DFT results

LDA on r2SCAN+rVV10 geometries predicts that a free-standing (210) film of 3 cation layers cut from brookite (Pbca) TiO2 (indexed on a 9.2 × 5.4 × 5.1 Å cell, bare) (remark: not checked against measurements; these methods wrongly put other TiO2 phases below rutile) has an energy relative to the bulk rutile (P42/mnm) phase of 324.1 meV per cation and an energy of the crystal that it was cut from relative to the bulk rutile (P42/mnm) phase of -31.7 meV per cation.